At the r2SCAN+rVV10 level, a Si atom (bonded to N and 3 C; one of 2 alike) of intact adsorbed SiMe3(NHSiMe3) on bare InP(110) (coverage 0.68 per nm²) shows an interatomic distance between bonded Si and N atoms of 1.81 angstrom, a minimum Si–C bond length of 1.86 angstrom, a largest bonded Si–C distance of 1.88 angstrom and a vertical distance above the highest heavy atom of the adsorbate-free surface of 2.7 angstrom.

At the r2SCAN+rVV10 level, a Si atom (in C6H18N3Si; bonded to 3 N, and to N of the surface) of the adsorbed product of the step N-H* + SiH(NMe2)3 → N-Si(NMe2)3* + H2 on β-Si3N4(0001) with 6.0 NH2 and 6.0 NH per nm² (coverage 0.67 per nm²) (remark: the product may have lower forms) shows an interatomic distance between bonded Si and N atoms of 1.73 angstrom, a silicon–nitrogen bond distance to the surface of 1.72 angstrom and a vertical distance above the highest heavy atom of the adsorbate-free surface of 1.8 angstrom.